Ga2AlPAs2 (I-4m2), at 2 GPa / r2SCAN meta-GGA / calculated bandgap: 1.74 eV
Li2MgPbSe4 (I-4) / SevenNet-l3i5 (machine-learned potential) / bulk modulus B0: 27 GPa
tetragonal Ti2Ag (I4/mmm, no. 139) / HSE06 hybrid DFT / calculated bandgap: 0.00 eV
Au2AgIn2Sn (P-4m2), -2.25% biaxial strain in the (001) plane, other dimensions held / HSE12s / calculated bandgap: 0.00 eV
trigonal SrAl2SiSn (P3m1, no. 156) / HSE06 hybrid DFT / formation energy per atom: -0.28 eV atom⁻¹
Sn4Ge3Pb3 (R3m) / PET-OMAD-S (machine-learned potential) / bulk modulus B0: 40 GPa
rhombohedral LiAlO2 (R-3m, no. 166) / MACE-MPA-0 (machine-learned potential) / formation energy per atom: -2.62 eV atom⁻¹ [lab value: LiAlO2 (phase not stated): formation enthalpy -284.5 kcal/mol, or -3.084 eV/atom]
cubic TaMn4Ru (F-43m, no. 216), (111) biaxial strain, ε = -2% / BEEF-vdW / volume: 12.2 Å³/atom
tetragonal In2Al2AsSb3 (P-4m2, no. 115) / PET-OMAD-S (machine-learned potential) / formation energy per atom: -0.13 eV atom⁻¹
pyrite-type MgSe2 (Pa-3) / PET-OMAD-S (machine-learned potential) / longitudinal wave speed cL in a polycrystal: 4.372 km/s / S-wave velocity of the polycrystalline material: 2.447 km/s / θD from elastic constants: 289.2 K
LuSeF (P-6m2) / DFT (PBEsol) / volume: 16.9 Å³/atom
tetragonal BeSeO4 (I-4, no. 82) / MACE-MPA-0 (machine-learned potential) / frequency of the lowest Γ-point optical mode (negative values denote imaginary frequencies): 168.0 cm⁻¹